Calculated properties

Formula & System & Theory & Remark & ΔE_seg from a substitutional site in bulk NiAl (negative = attractive) [eV] \\
\hline
W substituting for Al at the Σ7 (321)[-111] symmetric tilt grain boundary in CsCl-type NiAl & substituting for Al 1.1 Å from the boundary plane, one solute atom per 0.92 nm² & r²SCAN & not checked against measurements & -0.41 \\